formula & theory & electron barrier [eV] & hole barrier [eV] \\
\hline
Ge (001)–Mo interface & r2SCAN with HSE06 band edges & 0.558 & 0.0944 \\